* zirconium tin telluride ZrSnTe in P4/nmm, no. 129: r2SCAN meta-GGA (remark: doubtful) average DOS within approximately ±0.2 eV of the Fermi level 0.185 states/eV per atom
* Li2Ca2BrCl5 in P1: HSE06 hybrid DFT calculated lowest direct band-gap energy E_dir 6.559 eV
* gallium aluminum phosphide GaAl5P6 in C222, no. 21: HSE12 calculated VBM–CBM gap 2.53 eV
* indium gallium nitride In2Ga3N5 in I-4m2, no. 119: DFT (PBEsol) aggregate shear-wave velocity VS 3.459 km s⁻¹, ΘD (elastic) 489.9 K